| Crystal | Case | Method | Remark | Result |
|---|---|---|---|---|
| amorphous InGaZnO4 cooled from the melt at 270 K/ps | O atom (bonded to 2 In and 1 Ga at 1.84 to 2.21 Å), defect-free, quenched sample 2 | HSE06 on r2SCAN geometries | such values missed their lab check; a learned potential made the glass | ¹⁷O NMR quadrupolar coupling parameter C_Q 3.48 MHz |
| α-cristobalite SiO2(101) slab terminated by 2.4 Me3SiO and 2.4 OH groups per nm² of surface | F atom (in C4F6; bonded to C; F-C 1.31 Å; one of 3 alike) of reacted hexafluorobutadiene (turned into C5H3F6 (with CH3 from the slab, on Si)), coverage 0.61 per nm² | r2SCAN+rVV10 | one of several forms of this termination; other products may be lower | height above the topmost non-hydrogen atom of the adsorbate-free surface -0.6 Å |
| (-111) facet of monoclinic HfO2 bearing 2.3 terminal and 6.9 bridging chlorine atoms per square nanometer | MoCl5 adsorbed, 1.31 nm² cell | HSE06-D3(BJ)//r2SCAN+rVV10 | not checked against measurements; includes the strain of a crowded layer | non-dissociative adsorption energy (negative if bound) -0.82 eV |